Task: estimate the LDA result for a two-dimensional (2D) nanosheet of Se₃TeW₂ [C2/m] (2 layers).
Answer: calculated smallest direct gap 1.247 eV

Task: estimate the LDA result for the (11-20) face of GeSeSn₂Te₂ [P3m1] (8.5 Å film).
Answer: calculated smallest direct gap 0.951 eV

Task: estimate the HSE06@PBE result for Al₂GaInP₄ [Cm].
Answer: calculated smallest direct gap 2.348 eV

Task: estimate the HSE06@PBE result for the (1 0 0) face of HfGeO₄ (hafnium germanate) [Cmmm] (9.8 Å film).
Answer: calculated smallest direct gap 2.186 eV